At the r2SCAN level, a Ga atom (bonded to 6 O at 1.90 to 2.15 Å) in glassy InGaZnO4 (defect-free, quenched sample 4) (remark: such values missed their lab check; a learned potential made the glass) shows a quadrupole coupling C_Q of ⁷¹Ga of -6.5 MHz and a field-gradient asymmetry η of 0.17.
At the LAK on r2SCAN geometries level, a Ga atom (bonded to 4 O; 3.71 Å from the defect) at an O vacancy holding one H (charge -1; as H on metal; the missing O was bonded to 3 Ga; nearest metals Ga at 1.3 Å, Ga at 2.0 Å, Ga at 2.4 Å, Ga at 3.0 Å and Ga at 3.5 Å) in amorphous Ga-Zn-O with Ga:Zn = 5:1 (remark: such values missed their lab check; a learned potential made the glass; metals trap two of the electrons, and in HSE06 such forms are almost never as stable as charge +1) shows a quadrupole coupling C_Q of ⁷¹Ga of 26.6 MHz.
According to LAK on r2SCAN geometries, a Ga atom (bonded to 4 O; 2.78 Å from the defect) at interstitial H (charge +1; as a hydroxyl; nearest metals Ga at 2.4 Å, Ga at 2.5 Å, Ga at 2.8 Å, Ga at 3.3 Å and Ga at 3.3 Å) in glassy Ga2O3 (remark: such values missed their lab check; a learned potential made the glass; includes a lasting rearrangement of the glass) has a quadrupole coupling C_Q of ⁷¹Ga of 14.1 MHz.
According to LAK on r2SCAN geometries, a Ga atom (bonded to 5 O; 3.29 Å from the defect) at interstitial H (charge -1; as a hydroxyl; nearest metals Ga at 2.4 Å, In at 2.4 Å, Ga at 2.6 Å, Ga at 2.7 Å and Ga at 3.3 Å) in amorphous phase of In-Ga-Zn-O with 1:4:1 cation stoichiometry (remark: such values missed their lab check; a learned potential made the glass; metals trap two of the electrons, and in HSE06 such forms are almost never as stable as charge +1; includes a lasting rearrangement of the glass) has a quadrupole coupling C_Q of ⁷¹Ga of -8.9 MHz.
According to LAK on r2SCAN geometries, a Ga atom (with a share of the trapped electrons; neighbours O at 1.91, 1.94 and 2.02 Å; nearest metal Zn at 2.48 Å; 1.62 Å from the defect) at an O vacancy (charge 0; the missing O was bonded to 1 Ga and 2 Zn; nearest metals Ga at 1.6 Å, Zn at 1.6 Å, Zn at 2.8 Å, Zn at 3.0 Å and Zn at 3.3 Å) in amorphous phase of In-Ga-Zn-O with 2:1:1 cation stoichiometry (remark: such values missed their lab check; a learned potential made the glass) has a quadrupole coupling C_Q of ⁷¹Ga of -26.3 MHz and a field-gradient asymmetry η of 0.82.
At the HSE06 on r2SCAN geometries level, a Ga atom (bonded to 4 O; to 5 O without the defect; 3.85 Å from the defect) at an O vacancy holding two H (charge 0; as two H on metals; the missing O was bonded to 1 In and 2 Ga; nearest metals Ga at 1.9 Å, In at 2.4 Å, In at 3.1 Å, Ga at 3.3 Å and Ga at 3.4 Å) in amorphous In-Ga-O with In:Ga = 1:2 (remark: such values missed their lab check; a learned potential made the glass; includes a lasting rearrangement of the glass) shows a quadrupole coupling C_Q of ⁷¹Ga of -24.4 MHz.
At the HSE06 on r2SCAN geometries level, a Ga atom (with a share of the trapped electrons; neighbours O at 1.85, 1.89 and 1.99 Å; nearest metal Ga at 2.53 Å; 1.61 Å from the defect) at an O vacancy (charge 0; the missing O was bonded to 3 Ga; nearest metals Ga at 1.4 Å, Ga at 1.6 Å, Ga at 3.3 Å, Zn at 3.3 Å and Zn at 3.3 Å) in amorphous phase of In-Ga-Zn-O with 1:3:2 cation stoichiometry (remark: such values missed their lab check; a learned potential made the glass) shows a quadrupole coupling C_Q of ⁷¹Ga of 29.9 MHz and a field-gradient asymmetry η of 0.12.
According to HSE06 on r2SCAN geometries, a Ga atom (bonded to 5 O at 1.93 to 1.96 Å) in amorphous phase of In-Ga-Zn-O with 2:2:1 cation stoichiometry (defect-free, quenched sample 8) (remark: such values missed their lab check; a learned potential made the glass) has a quadrupole coupling C_Q of ⁷¹Ga of 21.4 MHz.
At the LAK on r2SCAN geometries level, a Ga atom (bonded to 4 O at 1.81 to 1.89 Å) in amorphous phase of In-Ga-Zn-O with 1:1:2 cation stoichiometry (defect-free, quenched sample 5) (remark: such values missed their lab check; a learned potential made the glass) shows a quadrupole coupling C_Q of ⁷¹Ga of -11.6 MHz.